First-principles data

r2SCAN+rVV10 run on ferroelectric o-phase (Pca21) Hf0.5Zr0.5O2 (001) layer between two grounded W (110) contacts, 8 cation planes thick, ordered alloy, bcc W strained to fit the film, abrupt single-domain model, polarization counted from cubic fluorite, with V in place of all the outermost cations and 1/2 O added for each outermost cation at its top interface, polarized toward the top interface, planes counted from the interface that the polarization points away from (remark: not checked against measurements) finished: density of states at the Fermi level in cation plane 7 = 0.029 per eV per cation, density of states at the Fermi level in cation plane 8 = 1.7 per eV per cation
r2SCAN+rVV10 run on short-circuited Mo(110)/wurtzite Al0.67Sc0.33N(0001)/Mo(110) capacitor, 8 cation planes thick, ordered alloy with zigzag chains of the rarer cation, at +2% biaxial strain, bcc Mo strained to fit the film, abrupt single-domain model, planes counted from the interface that the polarization points away from (remark: not checked against measurements; the electrode is strained by up to 5.7%) finished: density of states at the Fermi level in cation plane 7 = 0.011 per eV per cation, density of states at the Fermi level in cation plane 8 = 0.058 per eV per cation
r2SCAN+rVV10 run on a shorted capacitor of tetragonal (P4mm) BaTiO3 (001) between VN(001) electrodes, 16 cation planes thick, ending in TiO2 below and BaO above, rock-salt VN strained to fit the film, abrupt single-domain model, polarized away from the top interface, planes counted from the interface that the polarization points away from (remark: not checked against measurements) finished: density of states at the Fermi level in cation plane 7 = 0.0036 per eV per cation, density of states at the Fermi level in cation plane 8 = 0.25 per eV per cation, density of states at the Fermi level in cation plane 9 = 0.0031 per eV per cation, density of states at the Fermi level in cation plane 10 = 0.25 per eV per cation, density of states at the Fermi level in cation plane 11 = 0.0036 per eV per cation, density of states at the Fermi level in cation plane 12 = 0.33 per eV per cation
r2SCAN+rVV10 run on a shorted capacitor of wurtzite Al0.67Sc0.33N (0001) on Mo(110) and under Ru(0001), 8 cation planes thick, ordered alloy with zigzag chains of the rarer cation, bcc Mo and hcp Ru strained to fit the film, abrupt single-domain model, polarized toward the top interface, planes counted from the interface that the polarization points away from (remark: not checked against measurements) finished: density of states at the Fermi level in cation plane 7 = 0.012 per eV per cation, density of states at the Fermi level in cation plane 8 = 0.056 per eV per cation